Computed values

1. Pb2ZrTiO6 in R3m, Er substituting for Zr: DFT-r2SCAN (remark: this charge state isn't settled) d_min(Er–O), q = +1 2.10 Å, distance of the Er atom from the lattice site, charge +1 0.30 Å, d_min(Er–O), q = -1 2.11 Å, distance of the Er atom from the lattice site, charge -1 0.15 Å
2. tetragonal PbTiO3, Er substituting for Pb: DD-RSH-CAM d_min(Er–O), q = +1 2.33 Å, distance of the Er atom from the lattice site, charge +1 0.13 Å, d_min(Er–O), q = 0 2.31 Å, distance of the Er atom from the lattice site, charge 0 0.16 Å
3. rhombohedral LaAlO3, Er substituting for La: DFT-HSE06 (remark: this charge state isn't settled) d_min(Er–O), q = +2 2.31 Å, distance of the Er atom from the lattice site, charge +2 0.34 Å, d_min(Er–O), q = 0 2.36 Å, distance of the Er atom from the lattice site, charge 0 0.07 Å
4. cubic SrTiO3 in Pm-3m, Er on Sr's site: DFT-HSE06 d_min(Er–O), q = +1 2.34 Å, distance of the Er atom from the lattice site, charge +1 0.40 Å